* Hg2C2P3N in P21: DFT-LDA me* 0.43 m_0
* B4PAs2Sb in Pmm2: GFN1-xTB (tight binding) me* 0.42 m_0
* FrCu3S2 in P-3m1: r2SCAN+SOC me* 0.45 m_0
* ordered Ga2Se2.5S0.5 in Cm: GGA-PBEsol me* 0.22 m_0
* Au2MnZrSe4 in Fmm2: GGA-PBEsol me* 0.26 m_0
* Ca2NF in Fd-3m: HSE me* 0.43 m_0
* H5NBr2 in Imm2: PBEsol+D3(BJ) me* 0.36 m_0
* In2SSe2 in Cm: r²SCAN me* 0.16 m_0
* Lu2ZnTiO6 in R-3: DFT-LDA (remark: doubtful) me* 1.92 m_0
* MgY2GeN4 in I-42m: GGA-PBEsol me* 0.27 m_0
* ordered TlI0.25Cl0.75 in Cm: rVV10 me* 0.31 m_0
* Ta3NbN4O4 in Cm: GGA-PBEsol (remark: doubtful) me* 0.91 m_0